Calculated properties

[HSE06 on r²SCAN geometries] a-In-Zn-O (cation ratio In:Zn = 1:2), O atom (bonded to 4 Zn; 3.27 Å from the defect) at interstitial H (charge -1; as a hydroxyl; nearest metals Zn at 2.4 Å, In at 2.5 Å, Zn at 2.6 Å, In at 2.7 Å and Zn at 2.7 Å) (remark: such values missed their lab check; a learned potential made the glass; it may ionize in a larger cell; metals trap two of the electrons, and in HSE06 such forms are almost never as stable as charge +1; the sign means little, as η is near 1): ¹⁷O quadrupole coupling constant (C_Q) = -2.48 MHz
[PW6B95-D3(BJ)//ωB97X-D3(BJ)] bimolecular gas-phase insertion step SiF2 + SiCl(CH3)3 → CH3SiCl(CH3)SiF2CH3 (remark: the same calculation in ωB97M-V missed its lab check on activation energies): 298 K activation enthalpy for the singlet channel measured from the separated-reactant asymptote = 134.2 kJ/mol
[ωB97X-D3(BJ)] the transition state of the gas-phase ligand exchange In(CH3)3 + Si(CH3)3(N(CH3)2) → In(N(CH3)2)(CH3)2 + Si(CH3)4, singlet path: breaking indium–carbon bond distance = 2.36 angstrom, Mayer bond order of the breaking In–C bond = 0.53, breaking silicon–nitrogen bond distance = 1.99 angstrom, Mayer bond order of the breaking Si–N bond = 0.66, forming In–N bond length = 2.19 angstrom, Mayer bond index for the forming In-N bond = 0.43
[B2GP-PLYP-D3(BJ)//ωB97X-D3(BJ)] gaseous Sb(NHMe)3, name: tris(methylamido)antimony (remark: not checked against measurements; the ion is at best metastable): adiabatic electron affinity (AEA) = -0.40 eV, vertical electron detachment energy of the anion = 0.70 eV
[r²SCAN+rVV10] polar orthorhombic (Pca21) Hf0.5Zr0.5O2 with Ba on 3.12% of the cation sites and compensating vacancies on 1.56% of the O sites, clamped to the polar phase's (001) plane at -2% biaxial strain, in its own lowest orientation, one quasi-random Zr16Hf15BaO63 cell: average QTAIM atomic charge of Ba = 1.53 e, average QTAIM atomic charge of Hf = 2.72 e, average QTAIM atomic charge of Zr = 2.68 e, average QTAIM atomic charge of O = -1.35 e
[r²SCAN+rVV10] initially unpassivated 4H-SiC(11-20) with 7.5 nm⁻² adsorbed Cl, 1.07 nm² cell (remark: this method missed its lab check on level shifts): highest occupied state of the slab's upper half relative to the vacuum level = -6.66 eV, vacuum-referenced CBM projected on the upper half of the slab = -5.22 eV
[RPBE] diffusion of the interstitial C along the coincidence interface of RuAl(110) with Ti-terminated TiN(111), matched at 13:21 surface cells, rotated by 11.3°, TiN strained by 1.7% and -1.2% (remark: the same calculation in r2SCAN missed its lab check; an idealized interface): Em along [001] = 2.24 eV, Em along [1-10] = 2.24 eV, excess migration barrier over bulk for the easiest direction = 0.69 eV, migration barrier in the easiest direction minus the bulk's, plus the segregation energy = -0.95 eV
[HISS] Fe_Ga-H complex near the a-HfO2/a-InGaZnO4 interface, 2.9 Å into the amorphous InGaZnO4 from interface 1 (remark: one site in one model; not checked against measurements): passivation energy with respect to molecular H2 for EF at midgap of amorphous InGaZnO4 (exothermic < 0) = -2.35 eV